Computed values

| Formula | Case | Theory | Minimum bond length from adsorbed-species iridium to surface zinc [Å] | Minimum bond length from adsorbed-species fluorine to surface zinc [Å] | Longest Ir-F bond length in the adsorbate [Å] |
|---|---|---|---|---|---|
| adsorbed IrF6 on Ir(111) with preadsorbed Zn at 15.5 atoms/nm² | A = 1.03 nm² | rev-vdW-DF2 | 2.49 | 2.12 | 2.21 |